Computed values

Hf3TiAl2C2 (P-3m1, No. 164), biaxial ε_∥ = -0.75%, (0001) plane / r2SCAN / cell volume per atom: 15.7 Å³ per atom
Ag2GaAlO4 (P-6m2, No. 187) / PET-OMat-S (machine-learned potential) / cell volume per atom: 11.9 Å³ per atom
monoclinic CoSb2 (P21/c, No. 14), biaxial ε_∥ = +2%, (001) plane / PET-OMat-S (machine-learned potential) / E(ε) − E(0): 9.653 meV/atom / avg. in-plane stress (+ = tension): 3.652 GPa
MoIr (P-3m1, No. 164) / PET-OMAD-S (machine-learned potential) / enthalpy of formation: 0.10 eV per atom